Computed values

formula  case  theory  remark  O K-edge absorption threshold (taken at a cross-section of 0.25 Mb) [eV]  intensity-weighted mean energy of the O K-edge absorption (528–548 eV) [eV]  position of the 1st of 2 absorption peaks at the O K edge [eV]  O K-edge NEXAFS peak energy (2nd peak out of 2) [eV]
amorphous InGaZnO4 of low density (5.24 g/cm³)  O atom (neighbours Ga at 1.90 Å (which has 4 O), Ga at 1.95 Å (4 O), Zn at 2.11 Å (4 O), In at 2.27 Å (6 O)), defect-free, quenched sample 6, 1 eV broadening, energy scale calibrated to ZnO's measured peak  r2SCAN with a full core hole  such values missed their lab check; a learned potential made the glass  532.85  538.29  534.4  536.5